At the DFT-r2SCAN level, hexagonal La3IrAl3Si2 in P-62m, no. 189 shows a heat of formation of -0.8 eV per atom.
At the r²SCAN shifted to the HSE06 gap level, tetragonal Ca8Sb4H2O in I4/mmm, no. 139 shows a calculated offset of the absorption onset above the band gap of 0.46 eV, a direct optical absorption onset E_onset at 10 μm⁻¹ of 2.47 eV, a 589 nm absorption coefficient due to k-conserving transitions of 4.7 per μm and a photovoltaic efficiency limit of a 0.5 μm film from direct optical transitions of 18.8 %.
At the DFT-r2SCAN level, hexagonal Ca3Rh4Al12 in P6_3/mmc, no. 194 shows a N_3d(E_F) of Ca in states/(eV·Ca atom) of 0.29, a N_4d(E_F) of Rh in states/(eV·Rh atom) of 0.20 and a N_3p(E_F) of Al in states/(eV·Al atom) of 0.23.
At the DFT-r2SCAN level, orthorhombic ScCoSn3 in Cmmm, no. 65 shows a reflectance at a wavelength of 450 nm of 52 %, a reflectance at a wavelength of 550 nm of 50 %, a reflectance at a wavelength of 633 nm of 53 % and a reflectance at a wavelength of 650 nm of 53 %.